According to r2SCAN meta-GGA, the neutral iron vacancy (V_Fe) (11-fold site) in FeNiB [Pmma] (36-atom cell) has a near-Fermi-level density of states (DOS, window half-width ≈ 0.4 eV) of 0.587 states/eV per atom, an electron spin polarization in an energy window around EF of -51.70 %, a net spin magnetic moment per cell of 30.92 μB and a maximum spin magnetic moment on a single atom of 2.850 μB.

At the HSE06 hybrid DFT level, the (100) face of TiNi2Cu [Pmmn] (6.3 Å film) shows an electron work function of 4.44 eV.

At the HSE06 hybrid DFT level, the neutral cadmium vacancy (V_Cd) (site 6 of 8) in ordered CdS0.125Se0.875 [P3m1] (48-atom cell) (remark: doubtful: the moment doesn't fit the electron count, so bands are partly filled on this k-mesh) shows a calculated largest gap near EF of 1.089 eV, a calculated HOMO-LUMO gap of 0.000 eV, a net spin magnetic moment per cell of 0.500 μB and a maximum spin magnetic moment on a single atom of 0.112 μB.

According to MACE-MPA-0 (machine-learned potential), Ge2SeO3 [P2_1] has a compression modulus of 23 GPa.

At the HSE06 hybrid DFT level, the (100) face of Y3PSb2 [I4/mmm] (8.4 Å film) (remark: doubtful: it includes the strain energy of another functional's geometry) shows a surface energy of 1.11 J/m^2.

According to HSE12, the neutral nitrogen vacancy (Vac_N) (next to 3 Hf and 3 Zr) in Hf3Zr4VN8 [R-3m] (32-atom cell) has a net spin magnetic moment per cell of 3.81 μB and a maximum spin magnetic moment on a single atom of 2.185 μB.

According to WC, the (11-20) face of InGaNAs [P3m1] (5.6 Å film) has a calculated band gap of 0.46 eV.

According to DFT (PBEsol), a neutral strontium interstitial (Sr_i) in SrScSb [P4/nmm] (24-atom cell) has a near-Fermi-level density of states (DOS, window half-width ≈ 0.4 eV) of 1.142 states/eV per atom.